r2SCAN shifted to the HSE06 gap run on PuOBr [No. 129] finished: refractive index at long wavelengths = 2.06, electronic permittivity = 4.25, refractive index at 589 nm = 2.14, birefringence at long wavelengths = 0.165, birefringence at 589 nm = 0.237, Abbe number = 12
r2SCAN shifted to the HSE06 gap run on RbKNpF6 [P-31c] finished: refractive index at long wavelengths = 1.40, electronic permittivity = 1.97, refractive index at 589 nm = 1.41, birefringence at long wavelengths = 0.021, birefringence at 589 nm = 0.021, Abbe number = 81
r2SCAN+rVV10 shifted to the HSE06 gap run on KLiMgBr4 [P21/m] finished: refractive index at long wavelengths = 1.70, electronic permittivity = 2.90, refractive index at 589 nm = 1.73, birefringence at long wavelengths = 0.020, birefringence at 589 nm = 0.021, Abbe number = 37
r2SCAN+rVV10 shifted to the HSE06 gap run on TaOBrCl2 [C2/m] finished: refractive index at long wavelengths = 2.11, electronic permittivity = 4.44, refractive index at 589 nm = 2.21, birefringence at long wavelengths = 0.129, birefringence at 589 nm = 0.172, Abbe number = 15
r2SCAN shifted to the HSE06 gap run on Mo2Hg2O7 [No. 13] finished: refractive index at long wavelengths = 2.38, electronic permittivity = 5.65, refractive index at 589 nm = 2.51, birefringence at long wavelengths = 0.232, birefringence at 589 nm = 0.305, Abbe number = 13
r2SCAN shifted to the HSE06 gap run on CdRbSbF6 [No. 143] finished: refractive index at long wavelengths = 1.60, electronic permittivity = 2.55, refractive index at 589 nm = 1.62, birefringence at long wavelengths = 0.081, birefringence at 589 nm = 0.089, Abbe number = 39
r2SCAN+rVV10 shifted to the HSE06 gap run on UICl2 [No. 63] finished: refractive index at long wavelengths = 2.18, electronic permittivity = 4.74, refractive index at 589 nm = 2.31, birefringence at long wavelengths = 0.138, birefringence at 589 nm = 0.190, onset of direct absorption at 1 per μm = 2.41 eV
r2SCAN+rVV10 shifted to the HSE06 gap run on Sn2Te3 [No. 62] finished: refractive index at long wavelengths = 4.85, electronic permittivity = 23.5, refractive index at 589 nm = 5.07, birefringence at long wavelengths = 0.691, birefringence at 589 nm = 0.326, onset of direct absorption at 1 per μm = 0.64 eV
r2SCAN+rVV10 shifted to the HSE06 gap run on C13H11Br2NO [P-1] finished: refractive index at long wavelengths = 2.00, electronic permittivity = 3.99, refractive index at 589 nm = 2.17, birefringence at long wavelengths = 0.754, birefringence at 589 nm = 0.985, onset of direct absorption at 1 per μm = 2.65 eV
r2SCAN shifted to the HSE06 gap run on Lu2O4 [No. 12] finished: refractive index at long wavelengths = 1.93, electronic permittivity = 3.74, refractive index at 589 nm = 1.96, birefringence at long wavelengths = 0.147, birefringence at 589 nm = 0.156, Abbe number = 55
r2SCAN shifted to the HSE06 gap run on NpIn2Ca3N6 [No. 12] finished: refractive index at long wavelengths = 2.63, electronic permittivity = 6.89, refractive index at 589 nm = 2.84, birefringence at long wavelengths = 0.140, birefringence at 589 nm = 0.213, Abbe number = 7.6
r2SCAN shifted to the HSE06 gap run on CuPr2O4 [No. 64] finished: refractive index at long wavelengths = 2.17, electronic permittivity = 4.73, refractive index at 589 nm = 2.26, birefringence at long wavelengths = 0.213, birefringence at 589 nm = 0.295, Abbe number = 17